Simulation summary

Crystal, Method, Remark, Energy change upon incorporation by exchange with a surface atom [eV]
"adsorbed Ru monomer on compressively strained Cu(100) (1.5%, biaxial)", r2SCAN+rVV10, -, -0.721
single Co adatom on Ru(0001) covered by one pseudomorphic Au layer, r2SCAN+rVV10, the added element's arrangement is assumed, -1.262